First-principles data

the gas-phase reaction Hf(CH3O)(MeCp)2(CH3) + cyclo[NHSiH2NHSiH2] → Hf(cyclo[NSiH2NHSiH2])(MeCp)2(CH3) + CH3OH, second reactant: a molecular model of a silazane ring of two Si; surface modeled: silicon nitride; PBE0-D3(BJ)//ωB97X-D3(BJ) (remark: not checked against measurements; a structure keeps a stray imaginary mode); H(products) − H(reactants) at 298 K: 28.1 kJ mol⁻¹
gas-phase reaction NiI2 → NiI + I; optB88-vdW//PBE0-D3(BJ) (remark: not checked against measurements; spin-orbit coupling is treated only roughly); 298 K enthalpy of reaction: 260.4 kJ mol⁻¹
gas-phase reaction Al(C2H5)F2 → Al(CH2)F2 + CH3; rev-vdW-DF2//PBE0-D3(BJ) (remark: not checked against measurements); 298 K enthalpy of reaction: 347.0 kJ mol⁻¹
the gas-phase reaction Ir(MeCp)(chd) → Ir(chd) + MeCp, chd: 1,3-cyclohexadiene; PBE0-D3(BJ) (remark: not checked against measurements); 298 K enthalpy of reaction: 514.8 kJ mol⁻¹; ΔS_rxn (298 K, 1 bar): 219 J/(mol K)
gas-phase reaction MoCp(allyl)(CO)2 + H2 → Mo(allyl)H(CO)2 + CpH; r²SCAN-D4//PBE0-D3(BJ) (remark: not checked against measurements); molar enthalpy of reaction, Δ_rH_m, at 298 K: 276.3 kJ mol⁻¹
the gas-phase reaction Rh(iPr-amd)(C2H4)2 + H2 → RhH(C2H4)2 + HiPr-amd, iPr-amd: N,N'-diisopropylacetamidinato; PBE0-D3(BJ) (remark: not checked against measurements); molar enthalpy of reaction, Δ_rH_m, at 298 K: 74.5 kJ mol⁻¹; ΔS_rxn at 298 K and 1 bar: 98 J/(mol K)
gas-phase reaction V(NHMe)4 → VH(NHMe)3 + HN=CH2; ωB97M-V//PBE0-D3(BJ) (remark: not checked against measurements); molar enthalpy of reaction, Δ_rH_m, at 298 K: 196.2 kJ mol⁻¹; reaction Gibbs free energy at 298 K and 1 bar: 140 kJ mol⁻¹; reaction Gibbs free energy at 500 K and 1 bar: 102 kJ mol⁻¹; reaction Gibbs free energy at 700 K and 1 bar: 65 kJ mol⁻¹
insertion reaction Nb(CH₃)₃Cl₂ + SiH₂ → Nb(SiH₂Cl)(CH₃)₃Cl in the gas phase; r²SCAN-D4//ωB97X-D3(BJ) (remark: the same calculation in ωB97M-V missed its lab check on transition metals' reaction enthalpies; the bond is only partly broken in the product); H(products) − H(reactants) at 298 K: -180.6 kJ mol⁻¹
bimolecular gas-phase abstraction step CH₃ + MoBr₄ → CH₃Br + MoBr₃; CCSD(T)//ωB97X-D3(BJ) (remark: the same calculation in ωB97M-V missed its lab check on transition metals' reaction enthalpies); H(products) − H(reactants) at 298 K: -16.7 kJ mol⁻¹
gas-phase reaction Ge(OiPr)2 → Ge(OH)(OiPr) + propene; ωB97M(2)//PBE0-D3(BJ) (remark: not checked against measurements); molar enthalpy of reaction, Δ_rH_m, at 298 K: 63.0 kJ mol⁻¹
gas-phase reaction Al(CH3CH2CH2CH2)(CH3)2 → Al(CH3CH2CH2CH2)(CH3) + CH3; RPBE//PBE0-D3(BJ) (remark: not checked against measurements); 298 K enthalpy of reaction: 303.4 kJ mol⁻¹
the gas-phase reaction SnMe3(NiPr2) → SnHMe3 + iPrN=CMe2; r²SCAN-D4//PBE0-D3(BJ) (remark: not checked against measurements); molar enthalpy of reaction, Δ_rH_m, at 298 K: 57.7 kJ mol⁻¹